DFT results

- CuMnVO4 (#63): r²SCAN+U and HSE06 frequency of the strongest IR mode 796 cm^-1, highest infrared intensity among the vibrational modes 1378 km/mol, IR intensity summed over all modes 4948 km/mol, frequency of the highest polar LO mode 885 cm^-1
- Ca2AlRuO6 (C2/m): r²SCAN and HSE06 frequency of the strongest IR mode 334 cm^-1, highest infrared intensity among the vibrational modes 2011 km/mol, IR intensity summed over all modes 12489 km/mol, frequency of the highest polar LO mode 820 cm^-1
- WO3 (Pbcn): DFT-r2SCAN frequency of the strongest IR mode 597 cm^-1, highest infrared intensity among the vibrational modes 2014 km/mol, IR intensity summed over all modes 9340 km/mol, frequency of the highest polar LO mode 1050 cm^-1
- MgMnF4 (#15): r²SCAN+U and HSE06 frequency of the strongest IR mode 395 cm^-1, highest infrared intensity among the vibrational modes 330 km/mol, IR intensity summed over all modes 1577 km/mol, frequency of the highest polar LO mode 581 cm^-1
- Ca4MgS5 (#71): DFT-r2SCAN frequency of the strongest IR mode 219 cm^-1, highest infrared intensity among the vibrational modes 1121 km/mol, IR intensity summed over all modes 4763 km/mol, frequency of the highest polar LO mode 367 cm^-1
- grattarolaite (Fe3O3(PO4)): r²SCAN+U and HSE06 frequency of the strongest IR mode 1080 cm^-1, highest infrared intensity among the vibrational modes 2916 km/mol, IR intensity summed over all modes 11220 km/mol, frequency of the highest polar LO mode 1158 cm^-1
- AgRhF4 (#14): DFT-r2SCAN frequency of the strongest IR mode 527 cm^-1, highest infrared intensity among the vibrational modes 414 km/mol, IR intensity summed over all modes 1254 km/mol, frequency of the highest polar LO mode 591 cm^-1
- weberite-type Y3TaO7 (#20): DFT-r2SCAN frequency of the strongest IR mode 304 cm^-1, highest infrared intensity among the vibrational modes 1904 km/mol, IR intensity summed over all modes 12095 km/mol, frequency of the highest polar LO mode 894 cm^-1
- AlVMoO7 (#62): DFT-r2SCAN frequency of the strongest IR mode 912 cm^-1, highest infrared intensity among the vibrational modes 1262 km/mol, IR intensity summed over all modes 9712 km/mol, frequency of the highest polar LO mode 1093 cm^-1
- K2NiF4-type Rb2MgF4 (I4/mmm): DFT-r2SCAN frequency of the strongest IR mode 284 cm^-1, highest infrared intensity among the vibrational modes 406 km/mol, IR intensity summed over all modes 1353 km/mol, frequency of the highest polar LO mode 510 cm^-1
- TmFeO3 (Pnma): r²SCAN+U and HSE06 frequency of the strongest IR mode 326 cm^-1, highest infrared intensity among the vibrational modes 905 km/mol, IR intensity summed over all modes 4837 km/mol, frequency of the highest polar LO mode 680 cm^-1
- ZnTiN2 (I-42d): DFT-r2SCAN frequency of the strongest IR mode 599 cm^-1, highest infrared intensity among the vibrational modes 3140 km/mol, IR intensity summed over all modes 5836 km/mol, frequency of the highest polar LO mode 818 cm^-1
- Cu4PtO5 (#10): r²SCAN and HSE06 frequency of the strongest IR mode 562 cm^-1, highest infrared intensity among the vibrational modes 1083 km/mol, IR intensity summed over all modes 3585 km/mol, frequency of the highest polar LO mode 654 cm^-1
- behoite (Be(OH)2): DFT-r2SCAN frequency of the strongest IR mode 3531 cm^-1, highest infrared intensity among the vibrational modes 709 km/mol, IR intensity summed over all modes 3908 km/mol, frequency of the highest polar LO mode 3621 cm^-1
- YO(OH) (#11): DFT-r2SCAN frequency of the strongest IR mode 350 cm^-1, highest infrared intensity among the vibrational modes 668 km/mol, IR intensity summed over all modes 2477 km/mol, frequency of the highest polar LO mode 3813 cm^-1
- BaGeV2O8 (#12): DFT-r2SCAN frequency of the strongest IR mode 757 cm^-1, highest infrared intensity among the vibrational modes 2988 km/mol, IR intensity summed over all modes 10598 km/mol, frequency of the highest polar LO mode 1013 cm^-1
- wolframite InNbO4: DFT-r2SCAN frequency of the strongest IR mode 607 cm^-1, highest infrared intensity among the vibrational modes 1719 km/mol, IR intensity summed over all modes 7446 km/mol, frequency of the highest polar LO mode 823 cm^-1
- Sr3B2N4 (#221): DFT-r2SCAN frequency of the strongest IR mode 1724 cm^-1, highest infrared intensity among the vibrational modes 3703 km/mol, IR intensity summed over all modes 7148 km/mol, frequency of the highest polar LO mode 1764 cm^-1
- Ca2In2O5 (Pnma): DFT-r2SCAN frequency of the strongest IR mode 307 cm^-1, highest infrared intensity among the vibrational modes 1142 km/mol, IR intensity summed over all modes 5832 km/mol, frequency of the highest polar LO mode 646 cm^-1
- CrCl3 (C2/m): r²SCAN+U+rVV10 and HSE06 frequency of the strongest IR mode 315 cm^-1, highest infrared intensity among the vibrational modes 277 km/mol, IR intensity summed over all modes 664 km/mol, frequency of the highest polar LO mode 395 cm^-1
- sillenite-type Bi12GeO20: DFT-r2SCAN frequency of the strongest IR mode 302 cm^-1, highest infrared intensity among the vibrational modes 7939 km/mol, IR intensity summed over all modes 33873 km/mol, frequency of the highest polar LO mode 687 cm^-1
- YAgOSe (#129): DFT-r2SCAN frequency of the strongest IR mode 356 cm^-1, highest infrared intensity among the vibrational modes 1439 km/mol, IR intensity summed over all modes 2723 km/mol, frequency of the highest polar LO mode 562 cm^-1
- SrCu2GeS4 (#154): DFT-r2SCAN frequency of the strongest IR mode 401 cm^-1, highest infrared intensity among the vibrational modes 276 km/mol, IR intensity summed over all modes 1741 km/mol, frequency of the highest polar LO mode 413 cm^-1
- Sr2GeO4 (Fddd): DFT-r2SCAN frequency of the strongest IR mode 685 cm^-1, highest infrared intensity among the vibrational modes 609 km/mol, IR intensity summed over all modes 3583 km/mol, frequency of the highest polar LO mode 770 cm^-1
- Ca2AlTiSi2O9F (#1): DFT-r2SCAN frequency of the strongest IR mode 823 cm^-1, highest infrared intensity among the vibrational modes 1835 km/mol, IR intensity summed over all modes 13877 km/mol, frequency of the highest polar LO mode 1029 cm^-1
- TiRuTe (F-43m): DFT-r2SCAN frequency of the strongest IR mode 232 cm^-1, highest infrared intensity among the vibrational modes 2109 km/mol, IR intensity summed over all modes 2188 km/mol, frequency of the highest polar LO mode 302 cm^-1
- YCuS2 (#62): DFT-r2SCAN frequency of the strongest IR mode 203 cm^-1, highest infrared intensity among the vibrational modes 502 km/mol, IR intensity summed over all modes 1679 km/mol, frequency of the highest polar LO mode 374 cm^-1
- Tm2Cu(SO4)2(TeO3)2 (#2): r²SCAN and HSE06 frequency of the strongest IR mode 1186 cm^-1, highest infrared intensity among the vibrational modes 2358 km/mol, IR intensity summed over all modes 14428 km/mol, frequency of the highest polar LO mode 1252 cm^-1
- gamma-PdCl2 (P21/c): r²SCAN+rVV10 and r²SCAN frequency of the strongest IR mode 335 cm^-1, highest infrared intensity among the vibrational modes 69.9 km/mol, IR intensity summed over all modes 123 km/mol, frequency of the highest polar LO mode 346 cm^-1
- Bi2OS2 (P4/nmm): r²SCAN+rVV10 and r²SCAN frequency of the strongest IR mode 70 cm^-1, highest infrared intensity among the vibrational modes 2734 km/mol, IR intensity summed over all modes 6763 km/mol, frequency of the highest polar LO mode 513 cm^-1
- CaMg2As2 (#164): DFT-r2SCAN frequency of the strongest IR mode 262 cm^-1, highest infrared intensity among the vibrational modes 891 km/mol, IR intensity summed over all modes 1814 km/mol, frequency of the highest polar LO mode 313 cm^-1
- Aurivillius-phase SrBi2Ta2O9 (#36): DFT-r2SCAN frequency of the strongest IR mode 188 cm^-1, highest infrared intensity among the vibrational modes 3112 km/mol, IR intensity summed over all modes 21468 km/mol, frequency of the highest polar LO mode 922 cm^-1